Simulation summary

Lu2BiThO4 in P4/mmm, No. 123
functional: DFT-r2SCAN
net magnetic moment: 0.00 μB per atom